First-principles data

Formula	Symmetry	Case	Theory	Remark	Result
Ni$_6$Cu$_{12}$O	P2$_1$/m, No. 11	-	r2SCAN	-	ρ 8.84 g/cc; energy relative to the most stable decomposition products 103 meV atom⁻¹; cohesive energy (E$_{coh}$) 4.10 eV/atom; DOS(E$_F$) 0.46 per eV per atom
K$_6$Li$_3$Al$_3$Sb$_2$As$_4$	C222, No. 21	-	r2SCAN+rVV10	-	magnetization M 0.0 μB per atom
Ti$_4$SnO$_{10}$	P$\bar{1}$, No. 2	-	HSE06	-	calculated E$_g$ 3.5 eV
GaHf$_2$AsS$_2$ (001)	P$\bar{4}$m2, No. 115	-	r2SCAN	on (001), nearest to Hf and S	energy barrier for dissociating gaseous H$_2$ on the surface (r²SCAN) 1.51 eV; E$_{TS}$(H$_2$ dissociation, r²SCAN) 1.51 eV; E$_{ads}$(dissociated H$_2$, adjacent fragments, r2SCAN) 1.28 eV
ordered HfGe$_{0.5}$Si$_{1.5}$	Amm2, No. 38	-	r2SCAN	-	ρ 8.58 g/cc; cohesive energy (E$_{coh}$) 5.63 eV/atom; DOS(E$_F$) 0.23 per eV per atom
Hf$_3$PbB$_5$	R$\bar{3}$m, No. 166	-	r2SCAN	-	volume per atom 13 Å³/atom
Ta$_6$Ga$_2$Ge$_9$As (110)	C2, No. 5	-	LDA	-	surface energy per unit area 1.8 J/m^2
chalcopyrite CuGaTe$_2$	-	interstitial hydrogen	the study of a defect in HSE06 (with r2SCAN+rVV10's lattice and size correction)	-	E$_C$ − E$_D$ (HSE06) 0.91 eV; acceptor transition level of the defect above the valence band maximum (HSE06) 0.59 eV; HSE06 depth of the defect's deepest level from the nearer band edge 0.59 eV; HSE06 formation energy of H_i⁺ at the VBM (H$_2$ gas reference) 1.63 eV